Computed values

substrate-free Hf₀.₅Zr₀.₅O₂ film with a thickness of 6 cation layers, cut parallel to the (001) plane of the polar Pca21 crystal, polar axis c, Hf and Zr in alternate planes, 1×2 cell, with 2 × (OH⁻ added on the positive face and H⁺ added on the negative face), doped with 1 Sr for Hf and 1 O vacancy per 53 Å² cell, dopants in the outermost cation layer at the polarization's positive face / LDA on r2SCAN+rVV10 geometries (remark: the same calculation in r2SCAN+rVV10 missed its lab check; includes a lasting rearrangement of the host; the doped film is only metastable with the dopants in the middle) / segregation energy from the film's middle (negative if favorable) -1.251 eV per Sr